| crystal | space group | case | method | result |
|---|---|---|---|---|
| zinc-blende BeSe | F-43m | temperature: 300, mass of: Be, mass: 1.0 | Boltzmann equation in r2SCAN+rVV10, with Be's mass set to 1 | average lattice thermal conductivity at room temperature (BTE, r2SCAN) with the atomic mass of one element changed 135.69 W/m·K; maximum directional κ_L at room temperature from the r2SCAN phonon Boltzmann transport equation with one element's mass modified 135.69 W/m·K; minimum over directions of the lattice thermal conductivity κ_l at room temperature from r2SCAN Boltzmann transport with mass substitution on one element 135.69 W/m·K; ratio of κ_ph along the most conductive direction to that along the least conductive at room temperature with one element assigned a different mass (Boltzmann transport, r²SCAN meta-GGA) 1.00; isotopically pure average lattice thermal conductivity at room temperature (r2SCAN, BTE, one element's mass changed) 806.37 W/m·K; mean fractional linewidth ⟨Γ/ω⟩ at room temperature from the phonon BTE (r2SCAN, one element assigned a different mass) 0.07 % |
| SrCa₂Co₃N₃ | Cmmm, orthorhombic | temperature: 300 | r2SCAN meta-GGA | proportion of heat-carrying phonon scattering due to four-phonon interactions in an r2SCAN BTE calculation at room temperature 10.5 %; phonon mean free path at which the normalized cumulative κ_L reaches 0.5 (BTE with r2SCAN, T = 300 K) 40.1 nm |
| ThRu₄As₁₀P₂ | Imm2, orthorhombic | - | HSE06 hybrid DFT | theoretical band gap 0.44 eV |
| La3BiO2Se | R3m | - | r2SCAN+rVV10 | enthalpy of formation -2.71 eV per atom |
| TiSnO₃ | I4, tetragonal | - | r2SCAN meta-GGA | theoretical direct gap E_g^dir 1.57 eV |
| ordered Cs₀.₈₇₅Li₀.₁₂₅Pb | C2/c, monoclinic | - | r2SCAN+rVV10 | enthalpy of formation -0.35 eV per atom |
| Y₂Pt₂O₇ | Fd3̄m, cubic | temperature: 300, mass of: Y, mass: 138.9 | Boltzmann equation in r2SCAN, with Y's mass set to 138.9 | share of κ_lat due to interband phonon tunnelling at room temperature (r2SCAN, Boltzmann equation, mass substitution on one element) 2.00 %; relative weight of four-phonon processes in the scattering of heat-conducting phonons at room temperature after changing the mass of one atomic species (r2SCAN Boltzmann transport) 5.0 %; Λ_50 at room temperature (phonon BTE, r2SCAN, mass of one element changed) 201.5 nm; κ_ph,a (300 K, r2SCAN BTE, modified mass for one atomic species) 18.93 W/m·K; κ_L along b at room temperature (r2SCAN, phonon BTE, modified mass for one element) 18.93 W/m·K; r²SCAN Boltzmann transport lattice thermal conductivity κ_lat along c at room temperature with an artificial mass for one element 18.93 W/m·K |
| LiZn₁₄Pd₄AlO₂₀ | P4̄2m, tetragonal | - | r2SCAN meta-GGA | density 5.97 g/cm3; energy relative to the most stable decomposition products 36 meV/atom; cohesion energy 4.00 eV per atom |